Simulation summary

Meep, on PBEsol gives A15 Mo3Ge (gap: HSE06) a mask's best-focus shift between two pitches of 7.7 nm and a contrast for dense lines and spaces on the mask of 92.2 %.
Meep, on r²SCAN with the gap of HSE06 predicts that TaON [Pbca] (gap: HSE06) has a mask's best-focus shift between two pitches of 5.6 nm and a contrast for dense lines and spaces on the mask of 97.1 %.
Meep, on r²SCAN with the gap of HSE06 gives Ba4La4AlTi7O21N3 [P1] (gap: HSE06) a mask's best-focus shift between two pitches of 10.3 nm and a contrast for dense lines and spaces on the mask of 100 %.